Calculated properties

crystal	case	method	remark	result
SiH2I–I bond-breaking step SiH2I2* → SiH2I* + I* on Si-terminated t-MoSi2(112) with 4.0 N(CH3)2 nm⁻² preadsorbed	A = 1.24 nm²	RPBE//rev-vdW-DF2	the barrier may be too high, as the path starts above the reactants' lowest state; the surface itself rearranges; the layer rearranges into a higher form than its reference, and a lower one may exist; DFT didn't follow the whole path	reverse activation barrier from the separately adsorbed products 2.34 eV; saddle-point energy with respect to the gaseous reactant 2.92 eV; ΔETS relative to the clean surface (gas-phase reference for both) 2.56 eV
bare 4H-polytype SiC(11-20)	surface Si atom (bonded to 3 C, and to Cl of the adsorbate; level with the adsorbate-free surface's top heavy atom) beside reacted HCl (split into Cl (on Si) and H (on C)), surface coverage 0.93 nm⁻²	r2SCAN on r2SCAN+rVV10 geometries	other products may be lower	ground-state QTAIM charge of Si 2.80 e; Bader atomic charge q(Si) in the core-hole final state, hole charge counted 1.98 e